Simulation summary

formula	space group	theory	remark	net magnetization [μ_B/atom]
tetragonal Cu2MnFeS4	I-4, No. 82	r2SCAN	-	0.12
RbLuBeF6	P21/m	r2SCAN	-	0.00
tetragonal In2AlClF4	P4/mmm, No. 123	r2SCAN+rVV10	-	0.00
orthorhombic LaEr3CO4	Cmc21, No. 36	PBE	4f moments left out	0.00
AgCaF5	P-1	r2SCAN	-	0.00
monoclinic CuHg2InSe4	Cm, No. 8	r2SCAN+rVV10	-	0.00
orthorhombic PI3Cl2	Pmmn, No. 59	r2SCAN+D4	-	0.00
orthorhombic HfSnSeS2	Pnma, No. 62	r2SCAN	-	0.00
orthorhombic HfNiBe	Pnma, No. 62	r2SCAN	-	0.00
Cs3Rb2(SCN)5	Cm	r2SCAN	-	0.00
Rb3YBr6	R3	r2SCAN0	-	0.00
KRuSe2	C2/c	r2SCAN	-	0.00